Calculated properties

r²SCAN predicts that Y4PtGa3 (Imm2) has a volume per atom of 23.4 A^3/atom. r2SCAN+rVV10 gives the (131) face of Ag2Se3 (Fdd2, no. 43) (remark: perhaps lowered by a distortion) a γ_surf of 0.38 J/m^2. Meep, on r2SCAN predicts that Y4Ni2InB6 (R-3m, no. 166) has a wire-grid polarizer extinction ratio at 248 nm of 24.7 dB and a pass-axis transmittance of the wire grid at 248 nm of 44 %. r2SCAN+rVV10 predicts that perite PbBiO2Cl has a ΔHf of -1.49 eV atom⁻¹. r2SCAN, with HSE06's ε∞ gives Mg2In3CrS8 (R-3m, no. 166) a highest phonon frequency at Γ with the non-analytical term correction of 396 cm-1 and a largest principal refractive index of 2.45. r2SCAN+rVV10 predicts that Ag3BiTe4 (C2/m, no. 12) has an average interband ε2 from 800 to 2500 nm of 28.0, a spectrally averaged (700–1350 nm) volume-normalised absorption of a small nanosphere in water of 5.5 μm² per μm³ and a spectrally averaged (400–700 nm) volume-normalised absorption of a small nanosphere in water of 14.0 μm² per μm³. strained cells' levels (r2SCAN, without spin-orbit coupling) predicts that WSeS (Pnma) (temperature: 300, bands: hse06, carriers: holes, doping: 19) has a hole deformation potential Ξh of 4.2 eV. r²SCAN gives the (10-14) face of Mg3In2S6 (R3, no. 146) (remark: perhaps lowered by a distortion) a γ_surf of 0.65 J/m^2. HSE06 with spin-orbit coupling where it matters, at 300 K predicts that Zn2GaO2N (Cmc2_1, no. 36) has a conduction-band DOS effective mass from HSE06 of 0.23 mₑ. r²SCAN gives CsCl-type MnRh a ΔHf of -0.42 eV atom⁻¹. r2SCAN+U gives Sr2FeAl3O8 (P2_1, no. 4) (remark: without LO-TO splitting) a top zone-centre optical mode of 870 cm-1. a fit to the RPA's screening (on r2SCAN's bands) gives cubic tripotassium hexafluoroaluminate a range-separation parameter of 1.47 Å⁻¹.